Simulation summary

P solute at the bcc Mo Σ17(530)[001] STGB, number of solute atoms per unit GB area = 1.15 nm⁻² by r²SCAN (remark: this method missed its lab check) => segregation energy from its most stable site in bulk Mo (negative if bound) (most stable site) -1.88 eV